According to r2SCAN, PrTm₃S₆ [P2₁/m, no. 11] has a shortest Tm–S bond length of 2.62 Å and a shortest Pr–S bond length of 2.91 Å.
At the r²SCAN+U level, ZnFeIrO6 [P-31c] shows a shortest Ir–O bond length of 1.92 Å, a shortest Fe–O bond length of 1.94 Å and a shortest Zn–O bond length of 2.11 Å.
At the r²SCAN+rVV10 level, AuSn₂As₃ [Cc, no. 9] shows a shortest Au–As bond length of 2.49 Å and a shortest Sn–As bond length of 2.61 Å.
According to r2SCAN, Ga₂IrO₆ [Pnnm, no. 58] has a shortest Ga–O bond length of 1.92 Å and a shortest Ir–O bond length of 1.92 Å.
At the r2SCAN level, Cs₂Li₂GeO₄ [P-1, no. 2] shows a shortest Ge–O bond length of 1.74 Å, a shortest Li–O bond length of 1.89 Å and a shortest Cs–O bond length of 2.90 Å.
At the r²SCAN+U level, Nd₃FeO₆ [Cmc2₁, no. 36] shows a shortest Fe–O bond length of 1.89 Å and a shortest Nd–O bond length of 2.31 Å.
According to r²SCAN+rVV10, K₂SiAs₂ [Ibam, no. 72] has a shortest Si–As bond length of 2.38 Å and a shortest K–As bond length of 3.37 Å.
At the r2SCAN level, Y₄TiO₄Se₄ [C2/m, no. 12] shows a shortest Ti–O bond length of 1.90 Å, a shortest Y–O bond length of 2.22 Å, a shortest Ti–Se bond length of 2.63 Å and a shortest Y–Se bond length of 3.02 Å.